Simulation summary

AM05 gives a P-for-Te substitution (P_Te) in RhTe2 [Pa-3, no. 205] (1 out of 16) (remark: doubtful: it includes the strain energy of another functional's geometry) a substitution energy of 0.10 eV.
MACE-MPA-0+D3(BJ) (machine-learned potential) predicts that a Sb-for-Te substitution (Sb_Te) in ZnHgSTe [Pmm2, no. 25] (1 out of 8) has a substitution energy of 0.79 eV.
DFT (PBE) predicts that a Li-for-Zn substitution (Li_Zn) (site 1 of 3) in 6H-ZnSe (1 out of 18) (remark: doubtful: it includes the strain energy of another functional's geometry) has a substitution energy of 0.20 eV.
DFT (PBEsol) gives a B-for-Si substitution (B_Si) in WSiC2 [R3m, no. 160] (1 out of 7) a substitution energy of 1.19 eV.
DFT (PBEsol) gives I substituting for Te in Cd3SSeTe [P3m1] (1 in 4) a substitution energy of 0.14 eV.
DFT (PBEsol) predicts that In substituting for Si in Mo5B2Si [Fmmm] (1 in 4) has a substitution energy of 3.40 eV.
DFT (r2SCAN) gives a C-for-N substitution (C_N) in TiMoN [C2/c, no. 15] (1 out of 10) (remark: doubtful: it includes the strain energy of another functional's geometry) a substitution energy of 1.55 eV.
DFT (r2SCAN) predicts that a B-for-C substitution (B_C) in TiWC2 [R-3m, no. 166] (1 out of 26) has a substitution energy of 0.14 eV.
DFT (PBE) gives Si substituting for B in cristobalite-type BPO4 [I-4] (1 in 5) a substitution energy of 3.41 eV.
DFT-LDA predicts that a Te-for-Se substitution (Te_Se) (site 2 of 3) in Ga4Se3S [P3m1, no. 156] (1 out of 12) (remark: doubtful: it includes the strain energy of another functional's geometry) has a substitution energy of 0.69 eV.
PBE+D3(BJ) gives an I-for-Se substitution (I_Se) (site 2 of 2) in epsilon-InSe (1 out of 16) a substitution energy of 0.76 eV.
PBE+D3(BJ) predicts that a Zr-for-Sn substitution (Zr_Sn) in TiSnS3Se [P3m1, no. 156] (1 out of 4) has a substitution energy of -2.75 eV.
DFT (PBEsol) gives a B-for-Si substitution (B_Si) (next to 3 Si and 1 Sn) in Si3Ge2Sn [P3m1, no. 156] (1 out of 12) (remark: doubtful) a substitution energy of 0.65 eV.
PET-MAD-S 1.6 (machine-learned potential) gives a Sb-for-Se substitution (Sb_Se) (site 1 of 2) in Ge4SSe2Te [Pm, no. 6] (1 out of 8) (remark: doubtful: it includes the strain energy of another functional's geometry) a substitution energy of 1.35 eV.
rSCAN gives a Ta-for-W substitution (Ta_W) in WAl4 [I4/m, no. 87] (1 out of 5) (remark: doubtful: it includes the strain energy of another functional's geometry) a substitution energy of -0.33 eV.
DFT (PBEsol) gives Si substituting for N (site 3 of 4) in In3AlN4 [Cm] (1 in 16) a substitution energy of 3.87 eV.
DFT (PBE) predicts that an Al-for-Si substitution (Al_Si) (site 4 of 9) in Ge7Si9 [P3m1, no. 156] (1 out of 27) has a substitution energy of 0.30 eV.
SevenNet-l3i5 (machine-learned potential) gives a S-for-N substitution (S_N) (site 3 of 4) in Ga3AlN4 [P3m1, no. 156] (1 out of 16) a substitution energy of 2.04 eV.
DFT (PBEsol) gives a La-for-Ba substitution (La_Ba) in BaSrSi4 [P2/m, no. 10] (1 out of 4) a substitution energy of -0.57 eV.
DFT (PBE) gives a Fe-for-Mo substitution (Fe_Mo) in HfMoSi2C4 [P3m1, no. 156] (1 out of 4) a substitution energy of 0.03 eV.
DFT (PBEsol) gives a Zr-for-Nb substitution (Zr_Nb) (site 1 of 2) in NbSiC2 [P3m1, no. 156] (1 out of 8) a substitution energy of -0.30 eV.
DFT (PBEsol) predicts that a Se-for-B substitution (Se_B) in BC2N [Pmm2, no. 25] (1 out of 8) has a substitution energy of 12.61 eV.
DFT-LDA predicts that a Sn-for-Sb substitution (Sn_Sb) (next to 3 Ga and 1 In) in CuPt-ordered InGaSb2 (1 out of 14) has a substitution energy of 0.47 eV.
DFT (PBEsol) predicts that substitutional Mn (Mn_Al) in hexagonal close-packed Al (1 out of 48) has a substitution energy of -0.10 eV.
DFT (PBEsol) gives an Al-for-Si substitution (Al_Si) in Pd2Ni2SiGe3 [Pm, no. 6] (1 out of 4) a substitution energy of -0.25 eV.
DFT (PBEsol) gives a Pb-for-Ag substitution (Pb_Ag) in chalcopyrite AgGaSe2 (1 out of 8) (remark: doubtful: it includes the strain energy of another functional's geometry) a substitution energy of 1.02 eV.
SevenNet-0 (machine-learned potential) gives a Sb-for-Se substitution (Sb_Se) in TaWS3Se [P3m1, no. 156] (1 out of 4) (remark: doubtful: it includes the strain energy of another functional's geometry) a substitution energy of 1.05 eV.
DFT (r2SCAN) predicts that a Pb-for-Sc substitution (Pb_Sc) (site 1 of 2) in Sc2GaAlO6 [R3, no. 146] (1 out of 8) (remark: doubtful: it includes the strain energy of another functional's geometry) has a substitution energy of 8.00 eV.
DFT (r2SCAN) gives Si substituting for Al (next to 9 Al and 3 Mo) in NbMoAl10 [R-3] (1 in 40) a substitution energy of 0.55 eV.
PBE+D3(BJ) gives Si substituting for Al in Al2Cu [P-3m1] (1 in 18) (remark: doubtful: it includes the strain energy of another functional's geometry) a substitution energy of 0.29 eV.
DFT (PBEsol) gives a Sb-for-Sn substitution (Sb_Sn) (next to 4 Sn) in Sn5Ge3Si2 [Cm, no. 8] (1 out of 15) a substitution energy of 0.26 eV.
TPSS gives a P-for-C substitution (P_C) in TiNbC2 [R-3m, no. 166] (1 out of 14) (remark: doubtful: it includes the strain energy of another functional's geometry) a substitution energy of 1.21 eV.